Q: What does DFT-r2SCAN give for Cd1 Li2 O8 Ti3 [R-3m]?
A: The computed minimum direct energy gap is 2.87 eV.

Task: estimate the r2SCAN+rVV10 result for Li1 N2 Nb1 [R-3m].
Answer: crystallographic density Dx 4.95 g/cm3, energy relative to competing phases 118 meV per atom and atomisation energy per atom 5.55 eV/atom

Task: estimate the DFT-HSE06 result for Au1 Br1 Te2 [Cmcm].
Answer: computed Eg 0.55 eV

Q: What does DFT-PBE give for disilicon dinitride oxide (Si2ON2) [Pbca]?
A: The computed minimum direct energy gap is 4.75 eV.